Crystal	Symmetry	Theory	Remark	ΔE relative to P-6m2 [meV/atom]
YAgO2	P63/mmc	DFT-PBE	-	-367.6
BN	Fmm2	GFN1-xTB (tight binding)	-	0.12
ordered In0.5Ga0.5N	Pna21	MACE-MPA-0 (machine-learned potential)	-	-278.8
LiPd	R-3m	DFT-PBE	doubtful: it includes the strain energy of another functional's geometry	2.16
gamma-TiCu	P4/nmm	DFT-r2SCAN	doubtful: it includes the strain energy of another functional's geometry	-299.3
SnSb	P63/mmc	DFT (LDA)	doubtful: it includes the strain energy of another functional's geometry	-96.40
MoNbN2	P4/mmm	DFT-PBE	doubtful: it includes the strain energy of another functional's geometry	84.74
Mg2Zn	R32	BLYP	doubtful: it includes the strain energy of another functional's geometry	-3.72